PBEsol ΔSCF on r²SCAN+rVV10 geometries predicts that a surface Mo atom (bonded to 10 Mo, and to Si of the adsorbate; 0.1 Å above the adsorbate-free surface's top heavy atom; one of 2 alike) beside reacted SiH2I2 (split into Si (on Mo), 2 × H (on Mo) and 2 × I (on Mo)) on bare Mo(110) surface (θ = 0.89 nm⁻²) (remark: its lab check passed, but had no case like this; other products may be lower) has an EB(Mo 3d5/2) (EF = 0, calibrated to one experimental line) of 227.80 eV and a XPS chemical shift of Mo 3d5/2 from the substrate component of -0.09 eV.